First-principles data

Na$_{3}$SbO$_{4}$ [P2/c, No. 13]; HSE06; theoretical smallest direct gap: 4.15 eV; theoretical fundamental gap including spin–orbit effects: 4.16 eV; theoretical direct band gap with SOC: 4.16 eV
LaMoO4F [C2/m]; r2SCAN; theoretical bandgap: 4.24 eV
Cs$_{3}$Te$_{2}$S [P$\bar{6}$2m, No. 189]; r²SCAN+rVV10; principal EFG component V$_{zz}$ at the Te site: 85.6 ×10²¹ V/m²; EFG asymmetry (Te): 0.00; principal EFG component V$_{zz}$ at the S site: 27.9 ×10²¹ V/m²; EFG asymmetry (S): 0.00; magnitude of C$_{Q}$(S): 46.8 MHz; highest S NQR frequency: 23.4 MHz
CrTiF₆ [C2/m]; r²SCAN+U shifted to the HSE06 gap; theoretical offset of the absorption onset above the band gap: 0.20 eV; direct-transition absorption onset at α = 10 × 10⁴ cm⁻¹: 2.98 eV; coefficient of direct absorption for 589 nm light: 0.00 per μm; photovoltaic efficiency limit of a 0.5 μm film from direct optical transitions: 8.4 %